Simulation summary

formula	case	method	remark	binding energy offset of the aluminum 2p3/2 photoemission peak from the substrate's own peak [eV]
hydroxylated α-Al2O3(0001), with 15.3 bridging OH per nm²	Al atom (in C4H13AlN; bonded to 2 H and N, and to 2 O of the surface) of the adsorbed product of the step O-H* + AlH3(NEtMe2) → O-AlH2(NEtMe2)* + H2, coverage 0.73 per nm²	HSE06 ΔSCF on r2SCAN+rVV10 geometries	its lab check passed, but had no case like this; the product may have lower forms	-0.14